Simulation summary

Calculations on near-interfacial V_O in an amorphous SiO2/InGaZnO4 bilayer, both layers amorphous (0.3 Å from interface 1 on the amorphous SiO2 side) with TASK (remark: one site in one model; a metastable level in HSE06; a nearby site is lower; a lower state of another sort isn't counted; the same calculation in HSE06 missed its lab check) yield a thermodynamic transition level ε(+2/+1) relative to the valence band maximum of amorphous InGaZnO4 of 2.24 eV.

With TASK, we obtain for an O vacancy with added N near the interface of amorphous Al2O3 on amorphous InGaZnO4 (1.2 Å into the amorphous Al2O3 from interface 1) (remark: one site in one model; the same calculation in HSE06 missed its lab check) a thermodynamic transition level ε(0/-1) relative to the valence band maximum of amorphous InGaZnO4 of 1.30 eV.

With TASK, we obtain for an O vacancy with added H near the interface of amorphous HfO2 on amorphous InGaZnO4 (5.7 Å into the amorphous HfO2 from interface 1) (remark: one site in one model; one charge is only metastable; the passivant doesn't stay bonded at the defect; includes a wider rearrangement of the stack; the same calculation in HSE06 missed its lab check) a thermodynamic transition level ε(+3/+2) relative to the valence band maximum of amorphous InGaZnO4 of 5.00 eV and a thermodynamic transition level ε(+3/+1) relative to the valence band maximum of amorphous InGaZnO4 of 2.65 eV.